Calculations on GaAg2BSe4 in I-4 with DFT-r2SCAN yield a crystal density of 5.78 g/cm³, a formation energy with respect to competing phases of 29 meV/atom and a cohesive energy per atom of 3.44 eV per atom. With DFT-r2SCAN, we obtain for Co3Ta4 in P6/mmm (NSP calculation) a crystal density of 14.86 g/cm³, a cohesive energy per atom of 6.66 eV per atom and a Fermi-level density of states of 0.844 per eV per atom.